First-principles data

AlInCu2Se4 (I-42m) was studied in r2SCAN meta-GGA (remark: doubtful: it includes the strain energy of another functional's geometry), where its E_form equals -0.65 eV per atom.